r²SCAN run on KLaZr2O6 (space group C2/m) finished: ρ = 3.988 g/cm3, mean nearest-neighbour distance = 2.108 Å, lattice constant a = 11.88 Å, lattice parameter b = 5.752 Å, lattice constant c = 6.050 Å, β (conventional cell) = 113.2 degrees
r²SCAN run on Y2InGa2Sb5 (space group I4mm) finished: ρ = 6.258 g/cm3, mean nearest-neighbour distance = 2.911 Å, lattice constant a = 4.279 Å, lattice constant c = 30.16 Å, average distance from the Sb site to the atoms in its nearest-neighbour shell = 3.006 Å
r²SCAN run on MgZn₂La₄ (space group R3̄m) finished: ρ = 5.696 g/cm3, mean nearest-neighbour distance = 3.165 Å, lattice constant a = 5.306 Å, lattice constant c = 25.50 Å, mean bond length between the Mg site and its 14 nearest neighbours = 3.468 Å
PBEsol run on Pd₂PuSi₂ (space group I4/mmm) finished: ρ = 10.28 g/cm3, mean nearest-neighbour distance = 2.526 Å, lattice constant a = 4.022 Å, lattice constant c = 10.25 Å, mean bond length between the Pd site and its 4 nearest neighbours = 2.449 Å
PBEsol run on Pd₃FeB₄ (space group Pmm2) finished: ρ = 9.103 g/cm3, mean nearest-neighbour distance = 2.019 Å, lattice constant a = 3.078 Å, lattice parameter b = 3.209 Å, lattice constant c = 7.727 Å, mean bond length between the Pd site and its 7 nearest neighbours = 2.321 Å
r²SCAN run on Sn₆C₅Si₅ (space group P3m1) finished: ρ = 5.178 g/cm3, mean nearest-neighbour distance = 2.181 Å, lattice constant a = 3.685 Å, lattice constant c = 24.90 Å, mean bond length between the C site and its 4 nearest neighbours = 2.206 Å
r²SCAN run on BaSrCa2Zn4Ge4 (space group C2/m) finished: ρ = 4.987 g/cm3, mean nearest-neighbour distance = 2.756 Å, lattice constant a = 19.17 Å, lattice parameter b = 4.324 Å, lattice constant c = 7.480 Å, β (conventional cell) = 112.9 degrees
PBEsol run on Al₂PdBr₄Cl₂ (space group I4/mmm) finished: ρ = 4.160 g/cm3, mean nearest-neighbour distance = 2.605 Å, lattice constant a = 7.337 Å, lattice constant c = 8.169 Å, mean bond length between the Al site and its 12 nearest neighbours = 3.429 Å
r²SCAN run on BeZn3Se2Te2 (space group Pmm2) finished: ρ = 5.329 g/cm3, mean nearest-neighbour distance = 2.471 Å, lattice constant a = 4.076 Å, lattice parameter b = 4.089 Å, lattice constant c = 11.56 Å, mean bond length between the Zn site and its 4 nearest neighbours = 2.538 Å
HSE06 run on PbGe3Te4 (space group Pm) finished: ρ = 6.439 g/cm3, mean nearest-neighbour distance = 2.844 Å, lattice constant a = 4.514 Å, lattice parameter b = 4.262 Å, lattice constant c = 12.56 Å, β (conventional cell) = 92.98 degrees
r²SCAN run on GeC (space group P6̄m2) finished: ρ = 6.316 g/cm3, mean nearest-neighbour distance = 2.237 Å, lattice constant a = 3.057 Å, lattice constant c = 2.750 Å, min. NN distance for Ge = 2.237 Å
r²SCAN run on Zr2IrNi3 (space group R-3m) finished: ρ = 10.50 g/cm3, mean nearest-neighbour distance = 2.605 Å, lattice constant a = 4.891 Å, lattice constant c = 12.62 Å, mean bond length between the Ni site and its 6 nearest neighbours = 2.475 Å
r²SCAN run on InSc₃YN₅ (space group Imm2) finished: ρ = 5.485 g/cm3, mean nearest-neighbour distance = 2.275 Å, lattice constant a = 3.269 Å, lattice parameter b = 4.632 Å, lattice constant c = 16.34 Å, mean bond length between the In site and its 6 nearest neighbours = 2.356 Å
HSE06 run on In₅ScCu₂P₄S₄ (space group I4̄2m) finished: ρ = 4.387 g/cm3, mean nearest-neighbour distance = 2.462 Å, lattice constant a = 5.753 Å, lattice constant c = 22.83 Å, mean bond length between the Sc site and its 4 nearest neighbours = 2.544 Å
PBEsol run on Rh₃Pu (space group Pm3̄m) finished: ρ = 15.09 g/cm3, mean nearest-neighbour distance = 2.781 Å, lattice constant a = 3.933 Å, mean bond length between the Rh site and its 12 nearest neighbours = 2.781 Å; vs observed: a = 4.008 Å (AuCu3 type)
PBEsol run on Cs3TaSe4 (space group I-42m) finished: ρ = 3.773 g/cm3, mean nearest-neighbour distance = 2.817 Å, lattice constant a = 7.507 Å, lattice constant c = 13.99 Å, mean bond length between the Cs site and its 4 nearest neighbours = 3.516 Å